DFT results

Crystal; Space group; System; Theory; Remark; Result; experimental value
ZnCd5S5Se; Cm; neutral Se-on-S antisite defect (site 4 of 5), 36-atom cell, from the pure elements; PBEsol; -; formation energy 0.16 eV; -
Ni5Ru4V4; I4/m; -; r2SCAN+rVV10; -; DOS within ~0.4 eV of EF 0.890 states/eV per atom; -
zinc orthosilicate; I-42d; Cr incorporated on the Zn sublattice, 1 in 12; DD-PBE0; -; "calculated maximum gap around the Fermi energy 3.798 eV; calculated energy gap between occupied and unoccupied states 3.798 eV; net spin magnetization integrated over the cell 4 μ_B; maximum atom-resolved spin moment 3.301 μ_B"; undoped Zn2SiO4 (willemite, R-3): band gap = 5.4 eV
Ag2Te2Se; C2/m; (100)-oriented surface, 10.4 Å film; PBEsol; -; E_surf 0.43 J/m2; -
TaIrSi; Pnma; Mn substituting for Ta, 1 in 8; MACE-MPA-0 (machine-learned potential); -; energy of substitution 0.87 eV; -
VHfS2Te2; P2/m; Sb incorporated on the Te sublattice, 1 in 8; r2SCAN+D3(BJ); -; energy of substitution 1.24 eV; -
SnPt4S10; C2/m; neutral S vacancy (site 4 of 5), 30-atom cell; DD-RSH-CAM; -; "calculated maximum gap around the Fermi energy 0.907 eV; calculated energy gap between occupied and unoccupied states 0.907 eV"; -
Ti2Mn3Si; P63/mmc; (10-10) surface, 4.1 Å film; r²SCAN; doubtful; net magnetic moment μ 1.20 μB/atom; -